Computed values

r2SCAN on r2SCAN+rVV10 geometries predicts that a surface Ti atom (bonded to 7 O; 1.4 Å below the adsorbate-free surface's top heavy atom) beside reacted F2 (split into 2 × F (on Ti)) on bare (101) surface of anatase TiO$_{2}$ (coverage 0.86 per nm²) (remark: other products may be lower) has a ground-state QTAIM charge of Ti of 2.28 e and a net Bader charge of the core-ionized titanium atom, core-hole charge included of 2.07 e. r2SCAN on r2SCAN+rVV10 geometries predicts that a surface Ti atom (bonded to 8 Si, and to S of the adsorbate; level with the adsorbate-free surface's top heavy atom) beside intact adsorbed MeSH on bare C54-phase TiSi$_{2}$(001) (coverage 0.64 per nm²) (remark: the thin slab distorts; the surface is metastable, as it has a lower form) has a ground-state QTAIM charge of Ti of 1.27 e and a net Bader charge of the core-ionized titanium atom, core-hole charge included of 0.87 e.